Computed values

Task: estimate the ωB97M-V/SMD//B3LYP-D4 with no outer waters result for Ru(C5H7O2)(H2O)4⁺ (aq) (octahedral, singlet, ligand bound by 2 carbonyl O; ligand, in any protonation state: acetylacetonate) (remark: a structure keeps a stray imaginary mode).
Answer: Wiberg bond order from Ru to the ligand's carbonyl O 0.41, lowest Ru–O(H2O) WBI 0.24 and highest WBI among the Ru–H2O bonds 0.28

Q: What does ωB97M-V/SMD//B3LYP-D4 with no outer waters give for [Ru(C5HF6O2)(H2O)4]2+ (solvent: water) (octahedral, doublet, ligand bound by 2 carbonyl O; ligand, in any protonation state: hexafluoroacetylacetonate)?
A: The Wiberg bond order from Ru to the ligand's carbonyl O is 0.46, the lowest Ru–O(H2O) WBI is 0.33 and the highest WBI among the Ru–H2O bonds is 0.41.